Calculated properties

When ordered Sr$_{2}$Zn$_{0.5}$Cd$_{0.5}$Ge$_{2}$OS$_{6}$ in P-4 is calculated with DFT (PBEsol), the compression modulus is 47 GPa.
We ran DFT (PBEsol) on an ordered CdSn$_{0.5}$Ge$_{0.5}$As$_{2}$(100) slab in I-42m (14.7 Å thick layer) and found that its surface energy per unit area is 0.65 J/m2.